With DFT-PBEsol, we obtain for tennantite (Cu$_{12}$As$_{4}$S$_{13}$) (+2% (001) biaxial strain, out-of-plane dimension fixed) a mean nearest-neighbour (NN) spacing of 2.251 Å, a shortest Cu–neighbor distance in the first coordination shell of 2.220 Å and a longest Cu–X distance (X = first-shell neighbor) of 2.296 Å.
With MACE-MPA-0 (machine-learned potential), we obtain for yttrium scandium tantalum oxide (Y$_{2}$ScTaO$_{7}$) [#65] a lowest optical-branch frequency at the BZ center (negative for an imaginary mode) of -217.5 cm^-1.
With DFT-PBE, we obtain for the Ir-Pt-Ni-Al compound IrPt$_{2}$NiAl$_{4}$ [#25] a D(E) averaged from about 0.2 eV below to about 0.2 eV above E$_{F}$ of 0.334 states/eV per atom.
Calculations on WMoS$_{3}$Te [#156] ((0001)-plane biaxial strain: +3%) with PBE+D3(BJ) yield a strain along the (0001) plane normal of -1.221 %.
With optB88-vdW, we obtain for PbSi$_{4}$C$_{3}$Ge$_{2}$ [#160] a volume of 15.9 Å³ per atom.
With DFT-PBEsol, we obtain for sodium scandium hafnium oxide (NaScHf$_{2}$O$_{6}$) [#121] (at 16 GPa) a calculated band gap of 3.28 eV.
Calculations on CdNi2O4 [Fd-3m] (-0.75% biaxial strain in the (110) plane) with DFT-PBEsol yield a D(E) averaged from about 0.4 eV below to about 0.4 eV above E$_{F}$ of 0.544 states/eV per atom, an electron spin polarization in an energy window around E$_{F}$ of 69.28 %, a maximum site-projected spin moment of 0.727 μ_B, a total energy per atom referenced to zero strain of 0.876 meV/atom and an average in-plane normal stress (+ tensile, − compressive) of -1.590 GPa.
With PET-MAD-S 1.6 (machine-learned potential), we obtain for ordered W$_{0.5}$Mo$_{0.5}$Se$_{2}$ [#164] (remark: doubtful: it includes the strain energy of another functional's geometry) an enthalpy of formation of -0.66 eV atom⁻¹.
With DFT-PBEsol, we obtain for Ni3CuAl4 [P4/mmm] (-1.5% uniaxial strain along [001]) an average lateral strain of 0.551 %.
With PBE0@PBE, we obtain for PbGeO$_{2}$ [#129] a calculated direct band gap of 3.112 eV.
With PBEsol0, we obtain for LaBiSc2O6 [P-3m1, No. 164] (with the lattice vectors of LaYSc2O6) a calculated direct band gap of 4.128 eV.
Calculations on the Li-Pt-Mg compound LiPt$_{6}$Mg [#123] with PET-OMAD-S (machine-learned potential) yield a volume of 14.5 Å³ per atom.
With PBE+D3(BJ), we obtain for ordered SnS$_{1.25}$Se$_{0.75}$ [#156] a volume of 22.7 Å³ per atom.
Calculations on GeSi$_{2}$N$_{4}$ [#9] ((010)-plane biaxial strain: -0.5%) with HSE06@PBE yield a calculated band gap of 4.64 eV.
With DFT-PBEsol, we obtain for K$_{2}$TaPO$_{6}$ [#225] a bulk elastic modulus of 220 GPa.
Calculations on hafnium platinum silicide (Hf$_{5}$Pt$_{3}$Si$_{8}$) [#6] with PET-OMAD-S (machine-learned potential) yield a volume of 15.9 Å³ per atom.